{"formula": "4H-SiC", "sg": "P63mc", "case": "Ir on Si's site, 4H polytype, charge -2, spin 3/2, on the hexagonal site of Si, about C3v symmetry, nucleus: C with 3 Si at 1.82 to 1.83 Å and 1 Ir at 2.08 Å, 2.08 Å from the atom with the most spin", "xc": "DD-PBE0 on HSE06 geometries", "A_iso(¹³C) [MHz]": 3.72, "b(¹³C) (where A∥ = a + 2b) [MHz]": 2.77, "integrated spin magnetization in the atom's Voronoi volume [electrons]": 0.153}
{"formula": "diamond (C)", "case": "N(C)–N(C) complex, charge +1, spin 1/2, about D3d symmetry, nucleus: C with 4 C at 1.54 Å, 4.36 Å from the atom with the most spin, mean of 6 alike", "xc": "PBEsol on HSE06 geometries", "A_iso(¹³C) [MHz]": 0.67, "b(¹³C) (where A∥ = a + 2b) [MHz]": 0.20, "integrated spin magnetization in the atom's Voronoi volume [electrons]": 0.000}
{"formula": "monoclinic HfO₂", "case": "C(O)–Lu(Hf) complex, charge +2, spin 1/2, on the O site with 3 Hf at a mean 2.08 Å, about C1 symmetry, nucleus: C with 2 O at 1.37 to 1.41 Å, 2 Hf at 2.30 to 2.50 Å and 1 Lu at 2.65 Å, part of the defect and with the most spin", "xc": "PBEsol on HSE06 geometries", "A_iso(¹³C) [MHz]": 61.7, "b(¹³C) (where A∥ = a + 2b) [MHz]": 52.0, "integrated spin magnetization in the atom's Voronoi volume [electrons]": 0.487}
{"formula": "BN", "sg": "F-43m", "case": "C on N's site next to interstitial H, charge -1, spin 1/2, about Cs symmetry, nucleus: C with 4 B at 1.52 to 1.56 Å, part of the defect, 1.52 Å from the atom with the most spin", "xc": "DD-PBE0 on HSE06 geometries", "remark": "this charge is never the stable one", "A_iso(¹³C) [MHz]": -13.1, "b(¹³C) (where A∥ = a + 2b) [MHz]": 3.06, "integrated spin magnetization in the atom's Voronoi volume [electrons]": 0.013}